Simulation summary

| Formula | System | Functional | Remark | Quadrupole coupling C_Q of ⁶⁷Zn [MHz] |
|---|---|---|---|---|
| a-InGaZnO₄ (cooling rate 3 K/ps) | Zn atom (bonded to 4 O; 3.28 Å from the defect) at an O vacancy holding two H (charge +2; as one H on metal and a hydroxyl; the missing O was bonded to 2 In and 1 Zn; nearest metals In at 2.1 Å, Zn at 2.1 Å, In at 2.2 Å, Ga at 2.9 Å and Zn at 3.4 Å) | HSE06 on r2SCAN geometries | such values missed their lab check; a learned potential made the glass; the sign means little, as η is near 1 | -21.7 |